The Va$_\text{Pt}^{×}$ defect (8-fold site) in tetragonal Pt$_{3}$ZrCa$_{2}$Ge$_{4}$ in P$\bar{4}$m2 (30 atoms/cell) was studied in optB88-vdW, where its density of states within about 0.4 eV of the Fermi level equals 0.482 states/eV per atom. Within GGA-PBEsol, tetragonal AlGa$_{4}$Ni$_{5}$ in P4/mmm is found to have a density of states within about 0.2 eV of the Fermi level of 0.410 states/eV per atom, a shear modulus (Hill average) of 54.59 GPa, a Young's modulus (Hill average) of 148.4 GPa, an elastic constant C11 of 201.4 GPa, an elastic constant C12 of 164.3 GPa and an elastic constant C13 of 161.6 GPa. A (10$\bar{1}$0)-oriented surface of trigonal In$_{3}$NiRh$_{2}$ in P$\bar{3}$m1 (11.6 Å slab) was studied in GGA-PBEsol, where its work function equals 4.36 eV. A (010)-oriented surface of orthorhombic Zn$_{5}$Pd$_{6}$Hf in Cmmm (6.0 Å slab) was studied in GGA-PBEsol, where its work function equals 4.57 eV. A (10$\bar{1}$0)-oriented surface of hexagonal Ti$_{6}$BP$_{2}$ in P$\bar{6}$2m (22.6 Å slab) was studied in GGA-PBEsol, where its calculated band gap equals 0.00 eV. Within HSE, trigonal PbSnAl$_{2}$Ti$_{12}$ in P3m1 is found to have a formation energy of -0.25 eV per atom. A nanosheet of rhombohedral SnMgSi$_{2}$O$_{6}$ in R3 (thickness 1 layer) was studied in rev-vdW-DF2, where its mean electron effective mass equals 1.03 electron masses. tetragonal AgAuPd$_{6}$ in P4/mmm was studied in HSE, where its density of states within about 0.4 eV of the Fermi level equals 0.751 states/eV per atom. Within r²SCAN, Sb substituting for Fe in L10 NiFe in P4/mmm (1 in 16) is found to have a substitution energy of 0.66 eV. A (100) film of Pd5Ni7 (about 12 Å thick ({10-12} on the underlying hexagonal axes)) was studied in HSE, where its density of states within about 0.2 eV of the Fermi level equals 0.300 states/eV per atom, its spin polarisation near the Fermi level equals -25.42 % and its largest spin moment on one atom equals 1.389 μB. tetragonal SrHF in P4/nmm was studied in PET-MAD-S 1.6 (machine-learned potential), where its volume equals 16.3 Å³ per atom. K2Na2HgAs2 in R-3m was studied in HSE03, where its mean electron effective mass equals 0.24 electron masses. A (010)-oriented surface of monoclinic InSbTe$_{4}$ in C2/m (6.5 Å slab) was studied in HSE, where its calculated band gap equals 0.45 eV. Within r²SCAN, a (101)-oriented surface of tetragonal Co$_{4}$Ir in I4/m (8.9 Å slab) is found to have a calculated band gap of 0.00 eV. A (11$\bar{2}$0)-oriented surface of trigonal Mn$_{2}$PbCl$_{6}$ in P$\bar{3}$1m (9.7 Å slab) was studied in HISS, where its net magnetic moment equals 1.11 μB per atom. The Al$_\text{Ge}$ defect (site 1 of 6) in rhombohedral SnGe$_{6}$Si in R3m (on 1 of 24 sublattice sites) was studied in r²SCAN, where its lattice constant a equals 4.076 Å, its lattice constant c equals 40.07 Å, its mean distance from the doped site to its 4 nearest neighbours equals 2.458 Å and its change in volume per atom equals 0.210 %.